The reaction Ru(tmm)(CO)3 → Ru(tmm)(CO)2* + CO (Ru(tmm)(CO)3 = tricarbonyl(trimethylenemethane)ruthenium) at a full inhibitor layer of (tert-butyl)(dimethylamino)dimethylsilane (bound by SiMe2(tBu)(NMe2) + H* → SiC6H15* + C2H7N; 2.1 per nm²) on amorphous SiO2 surface with an OH density of 4.1 nm⁻² (surface cell area 1.45 nm², p = 10 Pa) was studied in transition-state theory on ωB97M-V//r2SCAN+rVV10 (remark: not checked against measurements; from a constrained structure, not a true saddle; one patch of a glass that a learned potential made; the slab has a lower form; with estimated vibrations), where its lg(r_net / s⁻¹) per site, competing pathways excluded, T = 150 °C equals -16.1, its lg(r_net / s⁻¹) per site, competing pathways excluded, T = 250 °C equals -13.4 and its lg(r_net / s⁻¹) per site, competing pathways excluded, T = 350 °C equals -11.5.